Calculated properties

crystal & space group & case & theory & remark & result \\
\hline
Au4 K1 Sn2 & No. 140 & lanthanum incorporated on the potassium sublattice, substituted fraction x = 1/4 & PBE & doubtful & substitution energy -0.67 eV \\
WMoSi2C4 & P3m1 & Al substituting for Si (site 1 of 2), 1 in 8 & r2SCAN & - & lattice constant a 3.117 Å; lattice constant c 11.01 Å; mean distance from the doped site to its 4 nearest neighbours 1.997 Å; change in volume per atom 0.846 % \\
tantalum digermanide & No. 153 & neutral vacant germanium site, 27-atom simulation cell, Ta-rich chemical potentials & rev-vdW-DF2 & doubtful: it includes the strain energy of another functional's geometry & formation energy 0.83 eV \\
Al2 Ga3 In1 N6 & No. 156 & neutral lithium interstitial, periodic cell with 36 atoms & PBEsol & - & theoretical widest gap near the Fermi level 1.002 eV; theoretical gap between filled and empty levels 0.000 eV \\
Mo2 Nb1 S8 W1 & No. 1 & neutral vacant sulfur site (site 1 of 8), 24-atom supercell, referenced to the pure elements & PBE+D3(BJ) & doubtful: it relaxed to a cell whose proportions differ from the given one's by over 8% & formation energy 3.63 eV \\
ordered In₀.₅Ga₀.₂₅Al₀.₂₅N & No. 82 & cadmium incorporated on the gallium sublattice, substituted fraction x = 1/4 & mBJ & doubtful & net spin moment of the cell 1 μB \\
ordered GeZr₀.₅Ti₀.₅O₄ & No. 3 & - & HSE06 & - & theoretical band gap 4.17 eV \\
beta-zirconium diiodide & - & two-dimensional structure, number of layers: 2 & LDA & doubtful: the result may have an error that comes from the set-up or the analysis & electron affinity 3.72 eV \\
(001)-oriented MnP-type platinum silicide surface & - & 9.0 Å thick & PBE & - & mean distance to the nearest neighbour 2.414 Å; distance between the film's outermost nuclei 8.040 Å; shortest distance between two atoms 2.381 Å \\
ordered W₀.₅Mo₀.₅Se₁.₂₅Te₀.₇₅ & No. 156 & neutral copper interstitial, 36-atom supercell, referenced to the pure elements & PET-MAD-S 1.6 (machine-learned potential) & doubtful: it includes the strain energy of another functional's geometry & formation energy 1.78 eV \\
Br2 Cl1 P1 Y2 & No. 123 & - & MACE-MPA-0 (machine-learned potential) & - & elastic constant C44 10.48 GPa; highest zone-centre vibration of the computed cell 234.2 cm⁻¹; energy of mixing from Y2PCl3 and Y2PBr3 in the P4/mmm structure -10.01 meV/atom \\
FeNi5Ga2N2 & I4/mmm & - & PBE & - & density of states within about 0.4 eV of the Fermi level 0.495 states/eV per atom; spin polarisation near the Fermi level -5.19 %; largest spin moment on one atom 1.879 μB \\